DFT results

Within r2SCAN ΔSCF on r2SCAN+rVV10 geometries, an O atom (bonded to H and C; donating an H bond to O) of intact adsorbed HCOOH on fluorinated m-HfO₂(001) with 7.6 bridging F/nm² (at a coverage of 0.95/nm²) (remark: its lab check passed, but had no case like this; one of several forms of this termination; the surface is metastable, as it has a lower form) is found to have a binding energy Eb of the oxygen 1s level with respect to the vacuum level of the surface without adsorbates (calibrated to one measured line) of 539.33 eV, an EB(O 1s) − EB(substrate O 1s) of 2.89 eV, a ΔBE_initial(O 1s) vs. substrate peak of 1.26 eV and a relaxation contribution to the O 1s chemical shift with respect to the substrate peak of 1.63 eV.